| compound | space group | case | functional | remark | result |
|---|---|---|---|---|---|
| Ir₂PtNiAl₄ | P4mm | - | DFT (LDA) | - | DOS near EF (about ±0.2 eV) 0.265 states/eV per atom |
| NbMoAl₆ | C2/m | - | DFT-r2SCAN | - | DOS near EF (about ±0.2 eV) 0.167 states/eV per atom; near-EF spin polarization 12.46 %; maximum local spin moment 0.524 Bohr magnetons |
| Pt₅Al (110) surface | P4/mmm | slab thickness = 9.8 Å | WC | - | DOS near EF (about ±0.2 eV) 1.061 states/eV per atom |
| HfTi2Sb | - | (001) film, about 8 Å thick (on the ordered crystal's own axes) | DFT-HSE06 | - | DOS near EF (about ±0.2 eV) 0.809 states/eV per atom |
| W₂Co₃Ni₃ (10-10) surface | R32 | slab thickness = 5.8 Å | WC | - | DOS near EF (about ±0.2 eV) 1.372 states/eV per atom; near-EF spin polarization -20.63 %; maximum local spin moment 1.692 Bohr magnetons |
| V₂RhC (11-20) surface | R3m | slab thickness = 7.1 Å | BEEF-vdW | - | DOS near EF (about ±0.2 eV) 1.005 states/eV per atom |
| Hf₂CSb (11-20) surface | P6₃/mmc | slab thickness = 8.4 Å | DFT-HSE06 | - | DOS near EF (about ±0.2 eV) 0.269 states/eV per atom |
| Sc₃PdGa₂ | - | film, in (101) orientation,, ≈9-Å-thick layer, film plane {310} in the underlying cubic frame, outermost Ga exchanged for Al | vdW-DF-cx | - | DOS near EF (about ±0.2 eV) 0.835 states/eV per atom |
| BaPtAuBi₂ (010) surface | P2₁/m | slab thickness = 9.8 Å | DFT (LDA) | - | DOS near EF (about ±0.2 eV) 0.420 states/eV per atom |
| HfPdZn₄ (101) surface | P4/mmm | slab thickness = 11.5 Å | MS-PBEl | - | DOS near EF (about ±0.2 eV) 0.515 states/eV per atom |
| WMo2Ru3 | P-6m2 | (11-20) surface, 8.2 Å film | DFT-PBEsol | - | DOS near EF (about ±0.2 eV) 0.927 states/eV per atom |
| CaNiSi₂ | - | film, in (11-20) orientation,, slab thickness of about 8 Å, surface indexed in the ordered cell | HSE03+SOC | - | DOS near EF (about ±0.2 eV) 0.313 states/eV per atom |
| NiAl5 | - | (110) film, about 8 Å thick, with Ti for the outermost Al | DFT-PBEsol | - | DOS near EF (about ±0.2 eV) 0.980 states/eV per atom; near-EF spin polarization -6.14 %; maximum local spin moment 0.296 Bohr magnetons |
| PdAuBi₆ (11-20) surface | R-3 | slab thickness = 10.5 Å | DFT-r2SCAN | - | DOS near EF (about ±0.2 eV) 0.398 states/eV per atom |
| YbPtSb (110) surface | F-43m | slab thickness = 4.6 Å | DFT-HSE06 | - | DOS near EF (about ±0.2 eV) 0.544 states/eV per atom |
| Ti₄Nb₃ | I4/mmm | - | DFT-HSE06 | - | DOS near EF (about ±0.2 eV) 1.399 states/eV per atom |
| Sc₂Co₂Zn (100) surface | Immm | slab thickness = 11.8 Å | MGGAC | - | DOS near EF (about ±0.2 eV) 0.692 states/eV per atom |
| Nb₂CuSi₂ (100) surface | Immm | slab thickness = 5.5 Å | WC | - | DOS near EF (about ±0.2 eV) 1.127 states/eV per atom |
| CoCuSn₂ (11-20) surface | P-6m2 | slab thickness = 10.0 Å | DFT-HSE06 | - | DOS near EF (about ±0.2 eV) 0.295 states/eV per atom; near-EF spin polarization 0.49 %; maximum local spin moment 1.941 Bohr magnetons |
| MoCo₃Si₅ (11-20) surface | P3m1 | slab thickness = 3.8 Å | MGGAC | - | DOS near EF (about ±0.2 eV) 0.513 states/eV per atom |
| FeIr₂Pt | - | film, in (100) orientation,, thickness t ≈ 8 Å | DFT-PBEsol | - | DOS near EF (about ±0.2 eV) 1.142 states/eV per atom; near-EF spin polarization -14.30 %; maximum local spin moment 3.046 Bohr magnetons |
| Y₃PSe₂ | - | film, in (10-10) orientation,, ≈14-Å-thick layer, film plane {211} in the underlying cubic frame, outermost Y exchanged for Sc | HISS | - | DOS near EF (about ±0.2 eV) 0.305 states/eV per atom |
| RhBi4 | P4/nbm | (110) surface, 6.6 Å film | DFT-r2SCAN | - | DOS near EF (about ±0.2 eV) 0.382 states/eV per atom |
| YNbSi (100) surface | P4/nmm | slab thickness = 5.9 Å | DFT (LDA) | - | DOS near EF (about ±0.2 eV) 1.178 states/eV per atom |
| Al | R-3m | (10-10) surface, 10.7 Å film | vdW-DF-cx | - | DOS near EF (about ±0.2 eV) 0.446 states/eV per atom |
| BaLa₂Co | R3m | - | DFT-r2SCAN | - | DOS near EF (about ±0.2 eV) 0.928 states/eV per atom; mean magnitude of the group velocity on the Fermi surface 2.987 10⁵ m/s; arithmetic mean of the Voigt and Reuss shear moduli 4.98 GPa; aggregate Young's modulus Y (VRH) 13.82 GPa; single-crystal elastic constant C11 32.85 GPa; single-crystal elastic constant C12 26.03 GPa |
| NiAu2CuSn2 | Immm | (100) surface, 7.9 Å film | SCAN+rVV10 | doubtful | DOS near EF (about ±0.2 eV) 0.387 states/eV per atom |
| Au₂AgSn₄ (10-11) surface | R-3m | slab thickness = 11.6 Å | DFT-r2SCAN | - | DOS near EF (about ±0.2 eV) 0.401 states/eV per atom |
| VCrMnSi | F-43m | - | OFR2 | doubtful | DOS near EF (about ±0.2 eV) 0.643 states/eV per atom; mean magnitude of the group velocity on the Fermi surface 2.240 10⁵ m/s; near-EF spin polarization -96.31 %; maximum local spin moment 1.524 Bohr magnetons |
| FeNi₂ (110) surface | I4/mmm | slab thickness = 5.2 Å | r2SCAN+rVV10 | - | DOS near EF (about ±0.2 eV) 0.940 states/eV per atom; near-EF spin polarization -72.01 %; maximum local spin moment 3.213 Bohr magnetons |
| hexagonal HfB₂ (10-11) surface | - | slab thickness = 14.9 Å | HSE03 | - | DOS near EF (about ±0.2 eV) 0.154 states/eV per atom |
| Ir₅RhAl₆ (010) surface | Cmmm | slab thickness = 6.3 Å | DFT-PBEsol | doubtful | DOS near EF (about ±0.2 eV) 0.448 states/eV per atom |